According to r2SCAN with spin–orbit coupling, Ba3 N4 O9 Si6 (space group P3) has a VB spin splitting of 1 meV and a spin splitting of the conduction band of 0.00 meV.